DFT results

tetragonal CrGa3 [P42/mnm] by r2SCAN → ab-plane hole mass 0.60 mₑ, effective hole mass along the crystallographic c axis 1.2 mₑ
monoclinic Y6InGe2Se3 [C2/m] by r2SCAN+rVV10 → perceptual lightness L* 67, colour parameter a* 0.00, b* value 5, colour coordinate C* (CIELAB) 5